Calculated properties

tetragonal FeCo2Ni2 (space group P4/m, no. 83), (1,1) superlattice by GGA-PBEsol → volume per atom 10.5 Å³/atom
monoclinic HfZrTi2Te8 (space group P2/m, no. 10), (1,1) superlattice by r²SCAN+D3(BJ) → volume per atom 28.8 Å³/atom
1T-PdSe2 (space group P-3m1, no. 164) by rVV10 → DOS within ~0.4 eV of EF 0.434 states/eV per atom, G_VRH 21.35 GPa, isotropic Young's modulus in the Voigt–Reuss–Hill (VRH) scheme 57.36 GPa, elastic constant C11 124.8 GPa, elastic constant C12 52.61 GPa, elastic constant C13 41.09 GPa
cubic ordered BaMg0.75Cd0.25 (space group Im-3m, no. 229) by GGA-PBEsol → DOS within ~0.4 eV of EF 0.933 states/eV per atom
monoclinic Zn2C3 (space group C2/m, no. 12) by LDA (remark: doubtful: it includes the strain energy of another functional's geometry) → ΔEf 0.68 eV per atom
tetragonal Sc4Au2TlCd (space group P4/mmm, no. 123), (1,1) superlattice by AM05 (remark: doubtful: it includes the strain energy of another functional's geometry) → ΔEf -0.57 eV per atom
NiPtAu2Ag4 (space group Pm), 1 + 1 superlattice by r²SCAN+rVV10 → computed band-gap energy 0.00 eV
tetragonal BaPtRuGe2 (space group I-4m2, no. 119) by SevenNet-0 (machine-learned potential) → volume per atom 21.9 Å³/atom
orthorhombic Pb3SnSe4 (space group Pmm2, no. 25) by WC → volume per atom 28.5 Å³/atom
tetragonal Cd4CoCu3 (space group P4/mmm, no. 123) by r²SCAN-L → DOS within ~0.4 eV of EF 0.354 states/eV per atom, spin polarization near the Fermi level -20.15 %, largest local magnetic moment (spin contribution) 1.470 μB
tetragonal KAu2P (space group I-42d, no. 122) by r²SCAN → computed band-gap energy 1.14 eV
ZrTiTe2 (space group P-6m2), 4 + 4 superlattice by r²SCAN → volume per atom 22.8 Å³/atom